First-principles data

compound	space group	case	method	remark	result
trigonal Ta2N (tantalum heminitride)	P-3m1, No. 164	hydrogen atoms randomly occupying nitrogen lattice sites, 12.1 per 100 lattice sites, or 36% of the N sites	r2SCAN on PBEsol geometries	a cell changed shape, which a film might not allow	estimated relative weight of Ta states in the Fermi-level PDOS 96 %; estimated relative weight of N states in the Fermi-level PDOS 4 %; estimated relative weight of H states in the Fermi-level PDOS 0.0 %
aqueous-phase Si-O bond scission by H3PO4 in the SiGe oxide model cluster Si(OH)3-OGe(OH)3	-	3 further explicit waters, etchant at 1 mol/L, associative path	PBE0-D3(BJ)/SMD//B3LYP-D4	this method missed its lab check	Gibbs free energy barrier at 25 °C (largest rise from the reactants or any preceding minimum) 57.9 kJ mol⁻¹; log10 of the Eyring rate constant per bond (s⁻¹) at 25 °C and 1 M etchant 2.6
gas-phase reaction SiH3OC(CF3)(CHC(CF3)(O)) → SiHOC(CF3)(CHC(CF3)(O)) + H2	-	-	r2SCAN+rVV10//ωB97M-V	the same calculation in ωB97M-V missed its lab check on main-group barriers	Eyring activation enthalpy at 298 K (single step) 236.8 kJ mol⁻¹
wurtzite gallium mononitride	P63mc, No. 186	V_Ga-Al_Ga complex, charge 0, spin 3/2, about Cs symmetry, nucleus: N with 3 Ga at 1.91 to 1.92 Å, 3.49 Å from the atom with the most spin	PBEsol on HSE06 geometries	-	a_iso(¹⁴N) 8.54 MHz; ¹⁴N anisotropic hyperfine constant b (A∥ = a + 2b) 8.74 MHz; ¹⁴N NQCC 2.07 MHz; integrated spin magnetization in the atom's Voronoi volume 0.587 electrons